4H-SnS2 in P63mc, Be substituting for Sn, 1 in 8
functional: SCAN+rVV10
remark: doubtful: it includes the strain energy of another functional's geometry
substitution energy: 0.3 eV

YScIn6 in P4/mmm, Pb substituting for In (next to 8 In and 4 Y), 1 in 24
functional: HSE06 hybrid DFT
substitution energy: 0.2 eV

tetragonal Ti2Ag in I4/mmm, No. 139, Ti-site In, sublattice concentration 1/18
functional: DFT-LDA
remark: doubtful: it includes the strain energy of another functional's geometry
substitution energy: -0.1 eV

PdAl2 in Pnma, Ge substituting for Al (10-fold site), 1 in 16
functional: PET-OMat-S (machine-learned potential)
substitution energy: 0.7 eV